DFT results

When hexagonal CsRb4CuP2 (space group P63/mmc, #194) is calculated with r2SCAN+rVV10 shifted to the HSE06 gap, the calculated absorption onset energy minus bandgap is 0.66 eV, the direct absorption onset at α = 10 μm⁻¹ is 2.03 eV, the linear absorption coefficient (direct transitions, 589 nm) is 15 per μm and the ideal PCE at 0.5 μm absorber thickness (direct transitions only) is 16.3 %.
We ran r2SCAN+rVV10 shifted to the HSE06 gap on orthorhombic RbBaAs (space group Pnma, #62) and found that its calculated absorption onset energy minus bandgap is 0.46 eV, its direct absorption onset at α = 10 μm⁻¹ is 2.54 eV, its linear absorption coefficient (direct transitions, 589 nm) is 0.85 per μm and its ideal PCE at 0.5 μm absorber thickness (direct transitions only) is 15.0 %.
When monoclinic Gd4N2Se3 (space group C2/m, #12) is calculated with r2SCAN shifted to the HSE06 gap, the calculated absorption onset energy minus bandgap is 0.67 eV, the direct absorption onset at α = 10 μm⁻¹ is 3.42 eV, the linear absorption coefficient (direct transitions, 589 nm) is 0.00 per μm and the ideal PCE at 0.5 μm absorber thickness (direct transitions only) is 8.0 %.
We ran r2SCAN shifted to the HSE06 gap on orthorhombic LiPbScO4 (space group Imma, #74) and found that its calculated absorption onset energy minus bandgap is 0.32 eV, its direct absorption onset at α = 10 μm⁻¹ is 3.96 eV, its linear absorption coefficient (direct transitions, 589 nm) is 0.00 per μm and its ideal PCE at 0.5 μm absorber thickness (direct transitions only) is 5.7 %.